First-principles data

compound  case  theory  remark  isotropic hyperfine constant A_iso of ¹¹⁵In [MHz]  smallest-magnitude eigenvalue of the In-115 hyperfine matrix [MHz]  principal value of A(¹¹⁵In) with the second-largest magnitude [MHz]  A_max(¹¹⁵In) (hyperfine principal value of largest magnitude) [MHz]
InGaZnO4 (amorphous, quench rate = 270 K/ps)  In atom (neighbours O at 2.05, 2.05, 2.13, 2.33 and 2.34 Å; nearest metal Zn at 2.91 Å; 7.47 Å from the defect) at an O vacancy holding one H (charge 0; as H on metal; the missing O was bonded to 1 In, 1 Ga and 1 Zn; nearest metals Zn at 1.4 Å, Ga at 2.0 Å, In at 3.0 Å, In at 3.2 Å and Ga at 3.3 Å)  LAK on r2SCAN geometries  not checked against measurements; a learned potential made the glass; it may ionize in a larger cell; the isotropic part lacks core polarization; this form is never the stable one in HSE06  103  101  101  108